At the r²SCAN level, a neutral vacancy on the rhodium sublattice (site 1 of 3) in tetragonal MgY4Rh5 (space group P4/mmm, tetragonal) (40-atom simulation cell) shows an average outward displacement of the defect's nearest neighbors of -0.004 angstrom and a maximum host-atom displacement of 0.041 angstrom.